Task: estimate the r2SCAN result for CsScHgF6 in P312, no. 149.
Answer: electron effective mass 0.95 mₑ

Task: estimate the DD-PBE0+SOC result for KRb5Cu2Br4 in C2/m, no. 12.
Answer: calculated minimum direct band gap 3.597 eV